Computed values

We ran PBE on spherocobaltite (cobalt carbonate) (+1.5% uniaxial strain along [0001]) (remark: without LO-TO splitting) and found that its top optical phonon is 1335 cm-1.

We ran PET-MAD-S 1.6+D3(BJ) (machine-learned potential) on Hg7S4Se3 (R3m) (remark: without LO-TO splitting) and found that its top optical phonon is 273 cm-1.